Computed values

## Ir3Os (space group Pm-3m, cubic)
r2SCAN+rVV10 results
net magnetization: 0.0 μB/atom

## Cu8NiP3 (space group P6_3, hexagonal)
r²SCAN results
atomic volume: 12 Å3/atom

## Rh5Ge3 (space group R-3m, rhombohedral), (01-15) face
r²SCAN results
surface energy per unit area: 1.7 J/m²

## InSc2B3 (space group R-3m, rhombohedral)
r²SCAN results
formation enthalpy: -0.6 eV atom⁻¹

## Ru2SrBaRa2O9 (space group P6_3/mmc, hexagonal)
HSE results
computed smallest valence-to-conduction band separation at the same k-point: 2.77 eV

## beta-zinc metaphosphate
r²SCAN results
mass per unit volume: 3.11 g/cc
formation energy ΔEcp relative to the most competing phases: 15 meV per atom
cohesive energy (E_coh): 5.01 eV atom⁻¹
measured: ZnP2O6 (amorphous): density = 2.88 g/cm³ (melt-quenched glass)

## CsLiO (space group P21/c)
optB86b-vdW results
mass per unit volume: 4.47 g/cc
formation energy ΔEcp relative to the most competing phases: 22 meV per atom

## TaS5 (space group P2_1/m, monoclinic), (011) face
r2SCAN+D4 results
remark: perhaps lowered by a distortion
surface energy per unit area: 0.2 J/m²

## AgYSb2 (space group P4/nmm, tetragonal)
r²SCAN results
formation enthalpy: -0.7 eV atom⁻¹

## Ir2CaSi2 (space group Pnma, orthorhombic)
r²SCAN results
net magnetization: 0.0 μB/atom

## Mg2ZnBeTe4 (space group I-4)
HSE results
valence band complexity factor Nv*K* from HSE06: 1.9
HSE06 hole effective mass along the lightest direction: 0.63 m0
maximum effective mass of holes over all directions with the HSE06 hybrid functional: 0.65 m0
HSE06 minimum direct VB1–VB2 splitting near the VBM: 0.00 eV
assured Nv*K* for holes (HSE06): 1.9
assured hole DOS mass mdh calculated with the HSE06 hybrid functional: 0.99 m0

## Nb5Si4 (space group Pnma, orthorhombic)
r²SCAN results
atomic volume: 16 Å3/atom